r2SCAN gives the (101̄1) surface of copper silicide Cu₃Si₂ (R3̄m) (d_slab = 4.6 Å) a mean nearest-neighbour distance of 2.343 Å, an extent of the slab's atomic coordinates along the surface normal of 3.617 Å and a minimum interatomic distance of 2.292 Å.
vdW-DF-cx gives a (001) thin film of Nb-V-Mo compound NbV₆Mo₂ (thickness ≈ 9 Å, indices referred to the ordered cell, Cr substituted for the outermost V) a work function φ of 3.70 eV.
LDA gives a neutral cadmium vacancy (site 3 of 3) in cesium lithium cadmium oxide CsLiCd₃O₄ (Cm) (calculated in a cell of 27 atoms) a calculated largest gap near E_F of 1.045 eV and a calculated occupied-unoccupied gap of 0.000 eV.
RPA@r2SCAN gives the Pt-In-Ga compound PtInGa (F4̄3m) an excess enthalpy over a mechanical mixture of Fm3̄m PtIn₂ and Fm3̄m PtGa₂ of 52.63 meV/atom.
HSE06 gives a neutral silver vacancy (next to 5 Ag, 2 Al and 5 Cu) in Ag-Cu-Al compound Ag₅Cu₆Al (Cm) (calculated in a cell of 36 atoms) a D(E) averaged from about 0.4 eV below to about 0.4 eV above E_F of 0.222 states/eV per atom.
HSE06+D3 predicts that a two-dimensional crystal of ScPS₄ (scandium thiophosphate) (P1̄) (thickness of 2 layers) has an electron affinity χ of 4.15 eV.
PBEsol gives gold at the silver position in barium calcium silver arsenide BaCaAg₂As₂ (P3̄m1) (substitution level 1/8) a substitution energy of -0.35 eV.
HSE06 gives In5Ga2PSb6 (R3m) a calculated occupied-unoccupied gap of 0.105 eV.
r2SCAN predicts that the (010) surface of Co-Pd compound Co₄Pd₃ (Immm) (d_slab = 8.8 Å) has a net magnetization of 1.25 μ_B/atom.
r2SCAN gives tellurium at the titanium position in ramsdellite-type titanium(IV) oxide (substitution level 1/16) a substitution energy of 7.79 eV.
PET-OMat-S (machine-learned potential) predicts that the Pt-Ni-Ga compound Pt₄NiGa (Cmmm) has a Voigt–Reuss–Hill shear modulus of 62.53 GPa, a Young's modulus E in the Hill approximation of 170.9 GPa, a ν (Hill average) of 0.367, a longitudinal wave velocity of the polycrystalline aggregate of 4.149 km s⁻¹, a transverse sound velocity v_t of the polycrystalline aggregate of 1.903 km s⁻¹ and an elastic Debye temperature θ_D of 261.4 K.
r2SCAN predicts that Sc2TaCo3 (P4/mmm) has a mean atomic volume of 15.2 Å3/atom.
DD-r2SCANH predicts that a neutral fluorine vacancy (site 3 of 6) in nickel vanadium fluoride NiV₂F₁₂ (P1̄) (calculated in a cell of 45 atoms) (remark: doubtful) has a calculated largest gap near E_F of 3.609 eV.
PBEsol gives the (10-10) surface of Mo3Co3Al2 (R32) (8.0 Å film) a D(E) averaged from about 0.2 eV below to about 0.2 eV above E_F of 1.083 states/eV per atom.
PBEsol predicts that the cadmium zinc sulfide CdZnS₂ (Cm) has a mean atomic volume of 21.9 Å3/atom.
PBEsol+D3(BJ) predicts that the (001) surface of LiO₂ (lithium superoxide) (Pa3̄) (d_slab = 9.6 Å) has an electron affinity χ of 4.65 eV.